Calculated properties

Q: What does r2SCAN on r2SCAN+rVV10 geometries give for a surface Al atom (bonded to 3 O, and to N of the adsorbate; 0.3 Å above the adsorbate-free surface's top heavy atom) beside intact adsorbed SiH2(NEt2)2 on bare α-Al₂O₃ (0001) substrate (surface concentration Γ = 0.73 nm⁻²) (remark: partly dissociated, with a bond stretched by over 18%)?
A: The Bader charge of Al (ground state) is 2.46 e and the Bader charge of Al (with the core hole, counting its charge) is 2.93 e.

Q: What does r2SCAN give for S on N's site next to a vacancy of N in wurtzite AlN (P63mc) (charge 0)?
A: The Bader charge of Al (one atom 3.6 Å from the defect's centre) is 2.37 e, the Bader charge of N (one atom 4.0 Å from the defect's centre) is -2.40 e, the Bader charge of N (one atom 4.1 Å from the defect's centre) is -2.41 e, the Bader charge of N (one atom 4.2 Å from the defect's centre) is -2.41 e, the Bader charge of N (one atom 4.5 Å from the defect's centre) is -2.39 e and the Bader charge of N (one atom 5.2 Å from the defect's centre) is -2.41 e.